r2SCAN on HSE06 geometries predicts that substitutional Bi on the Al site in corundum (alumina) (charge -1, spin 1/2, about C3 symmetry, nucleus: Al with 6 O at 1.80 to 1.99 Å, 3.92 Å from the atom with the most spin, mean of 3 alike) has a quadrupole coupling eQVzz/h of ²⁷Al of -5.01 MHz and a net spin on the atom (in its Voronoi cell) of 0.002 electrons.
ωB97X-D3(BJ) predicts that an intermediate of the gas-phase ligand exchange BBr3 + TiCl4 → BBr2Cl + TiBrCl3 (singlet, with both the old and the new bonds) has an entropy at 298 K and 1 bar relative to the separated reactants of -169.7 J/(mol K), a Br-Ti distance (additional bond between the two reactants) of 2.71 Å, a Br-Ti Mayer bond order (additional bond between the two reactants) of 0.50 and a total Hirshfeld charge on the first reactant's atoms of 0.01 e.
r2SCAN+rVV10 predicts that the band of the bend of OH bonded to Si (mixed with the Si-O stretch of OH bonded to Si; motion of the slab's own bonds; the higher in wavenumber of 2 such; one mode per cell) at the reacting site after the step O-HfCl3* + H2O2 → O-HfCl2(OOH)* + HCl (earlier: HfCl4 binds at O-H and loses Cl as HCl) on hydroxylated α-cristobalite SiO$_{2}$(101) (single silanols, 4.9 OH/nm²) (slab model with a cell area of 1.6 nm²) (remark: not checked against measurements; the product may have lower forms) has an infrared intensity (per cell, field normal to the surface) of 3.2 km/mol.
DFT-r2SCAN predicts that Au hopping between interstitial positions in niobium diboride [P6/mmm] (remark: not checked against measurements; the ideal crystal is unstable in this method; a lower path may be missing) has a migration barrier (within the (001) plane) of 4.08 eV, a upper bound on the migration barrier (in all three dimensions) of 4.70 eV, a solution energy at the highest saddle (against bulk Au) of 13.04 eV and a migration barrier as a true interstitial, never resting on a host atom's site of 0.11 eV.